Computed values

GGA-PBE gives orthorhombic Si2Sn in Imm2, No. 44 a longest distance from Sn to its first shell of neighbours of 2.627 Å.
GGA-PBE gives monoclinic Ge3Si4Sn in Pm, No. 6 ((100) biaxial strain, ε = +1.5%) a longest distance from Sn to its first shell of neighbours of 2.650 Å and a strain normal to the (100) plane of -0.416 %.
GGA-PBEsol predicts that monoclinic Si6Sn5 in C2/c, No. 15 (pressurized to 4 GPa) has a longest distance from Sn to its first shell of neighbours of 3.245 Å and a change in volume of -5.391 %.
GGA-PBEsol predicts that orthorhombic FeMn5Sn2 in Amm2, No. 38 (-1% [010] uniaxial strain) has a longest distance from Sn to its first shell of neighbours of 2.713 Å and a mean transverse strain of 0.283 %.
GGA-PBEsol gives Au3PdCu4Sn4 in Amm2 (-2.25% uniaxial strain along [100]) a longest distance from Sn to its first shell of neighbours of 2.922 Å and a mean transverse strain of 0.659 %.
GGA-PBE predicts that monoclinic Cu3Ni3Sn2 in Pm, No. 6 ((001) biaxial strain, ε = -3%) has a longest distance from Sn to its first shell of neighbours of 2.851 Å and a strain normal to the (001) plane of 4.155 %.
DFT-LDA gives monoclinic O8SnTi3 in C2/m, No. 12 ((001) biaxial strain, ε = -1.2%) a longest distance from Sn to its first shell of neighbours of 2.039 Å and a strain normal to the (001) plane of 1.532 %.
rev-vdW-DF2 gives SnGeSeTe in Pmn21 (-1.5% biaxial strain in the (010) plane) a longest distance from Sn to its first shell of neighbours of 2.856 Å and a strain normal to the (010) plane of 0.855 %.
GGA-PBEsol gives orthorhombic CGeSn2 in I212121, No. 24 a longest distance from Sn to its first shell of neighbours of 2.760 Å.
GGA-PBE gives monoclinic CuO4SnZn2 in C2/m, No. 12 ((001) biaxial strain, ε = +0.75%) a longest distance from Sn to its first shell of neighbours of 2.141 Å and a strain normal to the (001) plane of -0.549 %.
r2SCAN+D3(BJ) predicts that monoclinic PtS6Se2Sn3 in Cm, No. 8 (pressurized to 2 GPa) has a longest distance from Sn to its first shell of neighbours of 2.672 Å and a change in volume of -5.463 %.
DFT-LDA gives monoclinic GeN4SiSn in P21/m, No. 11 ((001) biaxial strain, ε = -3%) a longest distance from Sn to its first shell of neighbours of 2.019 Å and a strain normal to the (001) plane of 2.600 %.
GGA-PBEsol gives orthorhombic Al2O5Sn in Cmcm, No. 63 a longest distance from Sn to its first shell of neighbours of 2.200 Å.
GGA-PBE gives orthorhombic O4SiSn in Cmmm, No. 65 ((100) biaxial strain, ε = +0.8%) a longest distance from Sn to its first shell of neighbours of 2.123 Å and a strain normal to the (100) plane of -0.394 %.
GGA-PBEsol gives orthorhombic Mg14SbSn in Amm2, No. 38 ((001) biaxial strain, ε = -2.4%) a longest distance from Sn to its first shell of neighbours of 3.317 Å and a strain normal to the (001) plane of 1.716 %.
GGA-PBE gives monoclinic O3SnZn in C2/m, No. 12 (pressurized to 1.5 GPa) a longest distance from Sn to its first shell of neighbours of 2.218 Å and a change in volume of -1.248 %.
r2SCAN+D3(BJ) gives Sn2ZnO3 in Cmm2 a longest distance from Sn to its first shell of neighbours of 2.222 Å.
GGA-PBEsol predicts that GeSi4C4Sn in Imm2 (+1.5% biaxial strain in the (001) plane) has a longest distance from Sn to its first shell of neighbours of 2.160 Å and a strain normal to the (001) plane of -1.334 %.
GGA-PBE predicts that monoclinic Au3In2Sn3 in Pm, No. 6 ((010) biaxial strain, ε = -1.2%) has a longest distance from Sn to its first shell of neighbours of 3.287 Å.
rev-vdW-DF2 predicts that monoclinic GeO4Sn2Zn in Cm, No. 8 (pressurized to 2 GPa) has a longest distance from Sn to its first shell of neighbours of 2.353 Å and a change in volume of -3.964 %.
GGA-PBEsol predicts that Sn2GeSiO8 in Cmmm has a longest distance from Sn to its first shell of neighbours of 2.079 Å.
r2SCAN meta-GGA gives AgCu4NiSn2 in Pm (+0.8% biaxial strain in the (010) plane) a longest distance from Sn to its first shell of neighbours of 3.023 Å and a strain normal to the (010) plane of -0.812 %.
GGA-PBEsol predicts that orthorhombic Ag6GaSn in Pmm2, No. 25 ((001) biaxial strain, ε = +3%) has a longest distance from Sn to its first shell of neighbours of 3.013 Å and a strain normal to the (001) plane of -3.226 %.
GGA-PBEsol gives orthorhombic Ag3CdSnZn3 in Pmm2, No. 25 ((100) biaxial strain, ε = -0.8%) a longest distance from Sn to its first shell of neighbours of 3.336 Å and a strain normal to the (100) plane of 1.557 %.
GGA-PBE predicts that orthorhombic Cd2MgO4Sn in Pmm2, No. 25 ((001) biaxial strain, ε = +1.6%) has a longest distance from Sn to its first shell of neighbours of 2.274 Å and a strain normal to the (001) plane of -2.630 %.
GGA-PBEsol predicts that monoclinic Pb2S3SeSn2 in Pm, No. 6 (strained +4.5% in shear between [010] and [100]) (remark: doubtful) has a longest distance from Sn to its first shell of neighbours of 3.073 Å.
r2SCAN meta-GGA predicts that monoclinic CdGe2O7Sn in C2, No. 5 ((001) biaxial strain, ε = -1.6%) has a longest distance from Sn to its first shell of neighbours of 2.091 Å and a strain normal to the (001) plane of 1.682 %.
GGA-PBEsol predicts that Cu2ZnSnSSe3 in Cm (+3% biaxial strain in the (001) plane) has a longest distance from Sn to its first shell of neighbours of 2.601 Å and a strain normal to the (001) plane of -3.913 %.
r2SCAN meta-GGA gives monoclinic Si11Sn in Cm, No. 8 (pressurized to 2 GPa) a longest distance from Sn to its first shell of neighbours of 2.553 Å and a change in volume of -2.433 %.
GGA-PBEsol predicts that orthorhombic SiSn in Imm2, No. 44 ((001) biaxial strain, ε = +1.2%) has a longest distance from Sn to its first shell of neighbours of 2.768 Å and a strain normal to the (001) plane of -1.084 %.
GGA-PBE gives olivine-type Mg2S4Sn (+1.2% [010] uniaxial strain) a longest distance from Sn to its first shell of neighbours of 2.432 Å and a mean transverse strain of -0.301 %.
GGA-PBE gives monoclinic Al2Ga2O8Sn in C2/m, No. 12 (+3% [001] uniaxial strain) a longest distance from Sn to its first shell of neighbours of 2.102 Å and a mean transverse strain of -1.018 %.